Calculated properties

Crystal  System  Theory  Remark  E$_{seg}$ of Lu from mid-film, negative = favorable [eV per Lu]
unsupported (001) nanosheet comprising 6 cationic layers of orthorhombic Pca21-Hf$_{0.5}$Zr$_{0.5}$O$_2$  c-axis polar, Hf and Zr planes alternating, (1×2) cell, 2 OH⁻ adsorbed at the positive polar face and 2 H⁺ at the negative polar face, 2 Lu substituted for Hf and 1 O vacancy in each 53 Å² cell, dopants in the first cation layer of the negative polar face  r²SCAN on r²SCAN+rVV10 geometries  the same calculation in r2SCAN+rVV10 missed its lab check; includes a rearrangement of a face with the dopants in the middle  -0.168
substrate-free (0001) slab of 6 cation planes cut from hexagonal La$_2$O$_3$ (space group P-3m1)  bare (2×2) cell, 1 Lu_La per 53 Å², dopants in the cation layer beneath the outermost one, indexed on a 3.9 × 3.9 × 6.1 Å cell  one-shot HSE06 on r²SCAN+rVV10 orbitals and geometries  the same calculation in r2SCAN+rVV10 missed its lab check  -0.199